Simulation summary

## Si(100)-(2×1):F with one F on each dimer atom, etch step (*Ge)SiF3 + *Ge-F → *Ge + *Ge + SiF4(g) (SiF4 leaving, with a neighbour's F; once the site has reacted with 2 F2; Ge in place of three of the site's Si neighbours), 1.18 nm² supercell
HSE06-D3(BJ)//r²SCAN+rVV10 results
remark: r2SCAN+rVV10 missed its lab check on barriers
activation barrier: 0.62 eV
reverse barrier (from the adsorbed products): 1.19 eV

## α-cristobalite SiO2(101) with 4.9 F per nm², etch step (*O)SiF3 + FNO(g) → *ONO + SiF4(g) (FNO breaking the last Si-O back bond; once the site has reacted with 2 HF), 1.63 nm² cell
r²SCAN+rVV10 results
remark: this method missed its lab check on barriers; a lower path may exist
activation barrier (from the adsorbed state): 0.59 eV
transition-state energy (relative to the separated reactants): 0.04 eV
reverse barrier (from the adsorbed products): 0.44 eV